Simulation summary

According to r2SCAN, Zr2N2S (P63/mmc) (+1.5% uniaxial strain along [1-100]) has an electron effective mass of 0.44 m_e.

At the r2SCAN level, HgInGaTe<sub>4</sub> (I-4, #82) (biaxial ε<sub>∥</sub> = +2.25%, (001) plane) shows an electron effective mass of 0.12 m_e.

At the r2SCAN level, Ba<sub>4</sub>Hf<sub>3</sub>ZrS<sub>12</sub> (P-1, #2) (-2% [001] uniaxial strain) (remark: doubtful: the result may have an error that comes from the set-up or the analysis) shows an electron effective mass of 0.35 m_e.

According to LDA, CsF (Fm-3m, #225) (keeping the TlF lattice) has an electron effective mass of 0.51 m_e.